When diffusion of the pair of substitutional As and a vacancy on Si sites along the (112)[1-10] symmetric tilt grain boundary in C11b WSi2 is calculated with r²SCAN (remark: not checked against measurements), the barrier height for diffusive migration along [1-10] is 2.02 eV, the barrier height for diffusive migration along [11-1] is 2.82 eV, the minimum migration barrier over directions, relative to the bulk value is 1.02 eV and the migration barrier in the easiest direction minus the bulk's, plus the segregation energy is -0.81 eV.